Sn2SiSe4 (Cm) / r²SCAN+rVV10 / density: 4.68 g/cm³
La3TiSe6 (Cmc2_1) / r²SCAN+rVV10 / density: 5.28 g/cm³
MgIn2CrF6 (I4/mmm) / r²SCAN+U / density: 4.89 g/cm³
Ba2NiIr (R3m) / r²SCAN+rVV10 (remark: elastically unstable) / density: 6.60 g/cm³